Computed values

La3AuN3 [P4/mmm] by r²SCAN => mean atomic volume 18.5 A^3/atom
MoCo3Si4 [#146], ε_biax = +0.5% in the (0001) plane by PBEsol => mean atomic volume 11.8 A^3/atom
Nb2TiN3 [#71], ε_biax = +3% in the (100) plane by r²SCAN => maximum distance from Nb to its first-shell neighbors 2.248 angstrom, strain component in the direction normal to (100) -2.224 %
Sr2SeI2 [#164] by rev-vdW-DF2 => formation enthalpy -2.06 eV atom⁻¹
Mg3Cd3S4Se2 [P3m1], +1.5% biaxial strain in the (0001) plane by PBEsol => average electron effective mass 0.17 m0
LaYP2 [#166] by PBEsol => mean density of states in a window of roughly ±0.2 eV centred on EF 0.123 states/eV per atom
WCo7 [Fm-3m], +2% biaxial strain in the (001) plane, other dimensions held by r²SCAN => magnetization M 1.29 μB/atom
C4H3N3 [Pc], +4.5% uniaxial strain along [001] by HSE06+D3 => calculated minimum direct band gap 5.665 eV, energy relative to the unstrained structure 2.713 meV atom⁻¹, uniaxial normal stress (compression negative) 1.694 GPa